Simulation summary

Ge2SbGaTeSe4 [P3m1, #156]; r²SCAN (remark: doubtful: it includes the strain energy of another functional's geometry); energy of mixing from Ge2SbGaTe5 and Ge2SbGaSe5 in the P3m1 structure: 14.86 meV/atom